First-principles data

Within DFT-HSE06, the (11-20) surface of BaSrAg2Zn2 in P-3m1 (6.9 Å film) is found to have a theoretical VBM–CBM gap of 0.00 eV.